Calculated properties

reaction Ni(tmeda)Cl* → NiCl* + tmeda* on Al/Ni-terminated NiAl(110), tmeda: tetramethylethylenediamine | rev-vdW-DF2 | Ni-N distance in the transition state (breaking bond) 2.96 Å | magnitude of the transition state's imaginary frequency (rigid slab) 45 cm-1 | net Bader charge on the adsorbate in the transition state -1.21 e | zero-point correction to the forward barrier -0.04 eV